Calculated properties

- the reaction Ir(Me-amd)(CO)2* → Ir(Me-amd)(CO)* + CO* on Ir(111) precovered with 7.4 O per nm², 1.61 nm² cell, Me-amd: N,N'-dimethylacetamidinate: RPBE//rev-vdW-DF2 (remark: the barrier may be too high, as the path starts above the reactants' lowest state; the reactant is unbound in this method, so this means little) intrinsic activation energy of the surface step, from the adsorbed reactant 0.66 eV